{"compound": "Ba7Sb3O2", "space_group": "#139", "method": "r2SCAN+rVV10", "unscreened Drude plasma energy [eV]": 1.84, "minimum principal-axis bare plasma energy ħω_p,min [eV]": 1.26, "first (lowest) plasmon energy [eV]": 1.03, "transparency window width above the plasmon energy [eV]": 0.00, "absorptance averaged over the solar spectrum in the opaque limit [%]": 71, "VLT (10 nm film) [%]": 53}
{"compound": "SnNbSe2", "space_group": "#194", "method": "r²SCAN", "optical reflectivity R at 450 nm [%]": 42, "optical reflectivity R at 550 nm [%]": 39, "optical reflectivity R at 633 nm [%]": 44, "optical reflectivity R at 650 nm [%]": 45}